| Formula | Space group | System | Functional | Result |
|---|---|---|---|---|
| Ru3NiAl4 intermetallic | No. 47 | - | HLE17 | D(E) averaged from about 0.4 eV below to about 0.4 eV above E_F 0.408 states/eV per atom |
| Ta2CS2 | - | vanadium incorporated on the Ta sublattice in a sheet, site fraction 1/14 | rev-vdW-DF2 | D(E) averaged from about 0.4 eV below to about 0.4 eV above E_F 0.278 states/eV per atom |
| ThGe | Fm-3m | In substituting for Ge, 1 in 16 | TASK | D(E) averaged from about 0.4 eV below to about 0.4 eV above E_F 0.350 states/eV per atom |
| LaCr2Si2C | No. 123 | neutral O at an interstitial site, calculated in a cell of 24 atoms | DFT-PBEsol | D(E) averaged from about 0.4 eV below to about 0.4 eV above E_F 0.675 states/eV per atom; spin polarisation near the Fermi level 7.48 %; total spin moment per cell 3.044 μB; largest atomic spin magnetic moment 0.503 μB |
| WZnAl2 intermetallic | No. 119 | - | vdW-DF3-opt1 | D(E) averaged from about 0.4 eV below to about 0.4 eV above E_F 0.175 states/eV per atom |
| Ir3Si2 (iridium silicide) | No. 164 | - | BEEF-vdW | D(E) averaged from about 0.4 eV below to about 0.4 eV above E_F 0.214 states/eV per atom |
| ordered Ta0.5Nb0.5WCo6 | No. 25 | - | DFT-PBEsol | D(E) averaged from about 0.4 eV below to about 0.4 eV above E_F 0.917 states/eV per atom; largest atomic spin magnetic moment 0.000 μB |
| Ti2WCu intermetallic | No. 123 | neutral O at an interstitial site, calculated in a cell of 32 atoms | r²SCAN+rVV10 | D(E) averaged from about 0.4 eV below to about 0.4 eV above E_F 0.861 states/eV per atom |
| YbPt2 intermetallic | No. 227 | neutral Yb vacancy, calculated in a cell of 24 atoms | v2-sregTM | D(E) averaged from about 0.4 eV below to about 0.4 eV above E_F 0.532 states/eV per atom |
| Nb2GaN (niobium gallium nitride) | No. 194 | neutral Ar at an interstitial site, calculated in a cell of 32 atoms | DFT (LDA) | D(E) averaged from about 0.4 eV below to about 0.4 eV above E_F 0.481 states/eV per atom |
| Pt | Fm-3m | Mg substituting for Pt, 1 in 27 | DFT-PBEsol | D(E) averaged from about 0.4 eV below to about 0.4 eV above E_F 1.328 states/eV per atom |
| BaSr2Ga2Al3 intermetallic | No. 194 | - | HSE03 | D(E) averaged from about 0.4 eV below to about 0.4 eV above E_F 0.348 states/eV per atom |
| YNi4Zn8 intermetallic | No. 12 | neutral N at an interstitial site, calculated in a cell of 26 atoms | DFT-HSE06 | D(E) averaged from about 0.4 eV below to about 0.4 eV above E_F 0.307 states/eV per atom |
| NbMn2 | P63/mmc | neutral Nb vacancy, 36-atom cell | SCAN | D(E) averaged from about 0.4 eV below to about 0.4 eV above E_F 1.236 states/eV per atom |
| Pd2Ni12Ge7 (palladium nickel germanide) | No. 174 | - | r²SCAN+rVV10 | D(E) averaged from about 0.4 eV below to about 0.4 eV above E_F 0.422 states/eV per atom |
| BaAuZn2Si | I4mm | - | MS-PBEl | D(E) averaged from about 0.4 eV below to about 0.4 eV above E_F 0.369 states/eV per atom |
| CrRh2Ni5 intermetallic | No. 55 | neutral Rh on the Ni site (site 1 of 3), calculated in a cell of 32 atoms | DFT-PBEsol | D(E) averaged from about 0.4 eV below to about 0.4 eV above E_F 1.462 states/eV per atom |
| ScZr5Ru4 intermetallic | No. 123 | - | OFR2 | D(E) averaged from about 0.4 eV below to about 0.4 eV above E_F 0.769 states/eV per atom |
| CrPt2Ni | P4/mmm | W substituting for Cr, 25% W | DFT-HSE06 | D(E) averaged from about 0.4 eV below to about 0.4 eV above E_F 0.336 states/eV per atom; spin polarisation near the Fermi level 29.49 %; total spin moment per cell 14.92 μB; largest atomic spin magnetic moment 3.732 μB |
| Sc2Pd3Sn2 intermetallic | No. 160 | - | HISS | D(E) averaged from about 0.4 eV below to about 0.4 eV above E_F 0.451 states/eV per atom |
| ZrPd14Au intermetallic | No. 123 | neutral Zr on the Pd site (site 5 of 5), calculated in a cell of 32 atoms | DFT-PBEsol | D(E) averaged from about 0.4 eV below to about 0.4 eV above E_F 0.894 states/eV per atom |
| PtZn3 intermetallic | No. 59 | - | DFT-r2SCAN | D(E) averaged from about 0.4 eV below to about 0.4 eV above E_F 0.260 states/eV per atom |
| AlInGaTe3 | C2/m | - | DFT-r2SCAN | D(E) averaged from about 0.4 eV below to about 0.4 eV above E_F 0.355 states/eV per atom |
| Sc2SiS | No. 63 | neutral interstitial Si, calculated in a cell of 32 atoms | DFT-r2SCAN | D(E) averaged from about 0.4 eV below to about 0.4 eV above E_F 0.461 states/eV per atom |
| Pt5PdTe12 (platinum palladium telluride) | No. 12 | - | r²SCAN+D3(BJ) | D(E) averaged from about 0.4 eV below to about 0.4 eV above E_F 0.339 states/eV per atom |
| NbWSe2Te2 | No. 8 | Bi incorporated on the Se sublattice (site 1 of 4), 6.25% Bi doping | rev-vdW-DF2 | D(E) averaged from about 0.4 eV below to about 0.4 eV above E_F 0.572 states/eV per atom |
| MoP | P3m1 | Lu substituting for Mo, 1 in 18 | r²SCAN+rVV10+SOC | D(E) averaged from about 0.4 eV below to about 0.4 eV above E_F 0.402 states/eV per atom |
| K2MoCl4Br2 | No. 12 | - | DFT (LDA) | D(E) averaged from about 0.4 eV below to about 0.4 eV above E_F 0.421 states/eV per atom; spin polarisation near the Fermi level 98.42 %; largest atomic spin magnetic moment 1.809 μB |
| InSb2Te3Se | No. 6 | - | rev-vdW-DF2 | D(E) averaged from about 0.4 eV below to about 0.4 eV above E_F 0.382 states/eV per atom; mixing enthalpy with respect to R-3m InSb2Te4 and R-3m InSb2Se4 7.535 meV/atom |
| Al4Zr2C5 | R-3m | Mo substituting for Zr, 1 in 6 | DFT (LDA) | D(E) averaged from about 0.4 eV below to about 0.4 eV above E_F 0.195 states/eV per atom |
| AgAl5 intermetallic | No. 156 | - | optB88-vdW | D(E) averaged from about 0.4 eV below to about 0.4 eV above E_F 0.372 states/eV per atom |
| La4Ir3Cu intermetallic | No. 25 | neutral Ir vacancy (site 2 of 3), calculated in a cell of 32 atoms | DFT-PBEsol | D(E) averaged from about 0.4 eV below to about 0.4 eV above E_F 0.625 states/eV per atom |